Computed values

Q: What does MACE-MPA-0 (machine-learned potential) give for SrMg₄O₅ (C2/m)?
A: The atomic volume is 11.6 A^3/atom.

Q: What does DFT-PBEsol give for a neutral Sc-on-Mg antisite (ScMg) in MgLa₅Sc₂ (I4mm) (32-atom cell, from the pure elements)?
A: The energy of formation is 0.10 eV.

Q: What does PBEsol+SOC give for a neutral missing W atom (VW) in Mg₂CoWO₆ (R3) (40-atom cell)?
A: The net spin magnetisation per cell is 11.98 Bohr magnetons, the maximum atom-resolved spin moment is 2.573 Bohr magnetons and the highest atom-resolved orbital moment mL in absolute value is 0.176 Bohr magnetons.

Q: What does DFT-PBEsol give for a neutral Cu-on-Ga antisite (3-fold site) in Zr2Cu2Ga3 (P21/m) (28-atom cell)?
A: The near-Fermi-level density of states (DOS, window half-width ≈ 0.4 eV) is 0.500 states/eV per atom.

Task: estimate the DFT-PBEsol result for a substitutional Ag impurity at the Ni site (AgNi) in MgNiAu₆ (P4/mmm) (1 in 4).
Answer: near-Fermi-level density of states (DOS, window half-width ≈ 0.4 eV) 0.439 states/eV per atom

Task: estimate the DFT-r2SCAN result for the (110) face of Pd₃Te₂ (Cmcm) (14.8 Å film).
Answer: ⟨dNN⟩ 2.655 angstrom, geometric slab thickness excluding atomic radii 13.60 angstrom and shortest interatomic distance 2.558 angstrom

Task: estimate the DFT-PBEsol result for the (100) surface of Hf4TiC5 (I4/m) (14.4 Å film) (remark: doubtful).
Answer: near-Fermi-level density of states (DOS, window half-width ≈ 0.2 eV) 0.152 states/eV per atom

Task: estimate the vdW-DF result for TaRuP (Pnma).
Answer: near-Fermi-level density of states (DOS, window half-width ≈ 0.4 eV) 0.348 states/eV per atom

Q: What does SevenNet-0 (machine-learned potential) give for the (110) face of Ba₂Hf₃O₈ (C2/m) (5.7 Å film)?
A: The surface formation energy is 0.76 J/m².

Q: What does PBEsol+DMFT give for CoNi₂Cu₂ (P-3m1)?
A: The largest local d moment surviving at long times in the paramagnet is 0.987 Bohr magnetons, the max. d-shell μ_inst is 1.662 Bohr magnetons and the effective mass enhancement is 2.312.

Task: estimate the DFT-r2SCAN result for a substitutional Mo impurity at the Ta site (MoTa) in Heusler TaCo₂Al (1 in 8).
Answer: substitutional energy 0.95 eV

Q: What does DFT-HSE06 give for BaMg₂O₃ (Immm)?
A: The calculated widest DOS gap near the Fermi level EF is 4.736 eV and the calculated HOMO-LUMO gap is 4.736 eV.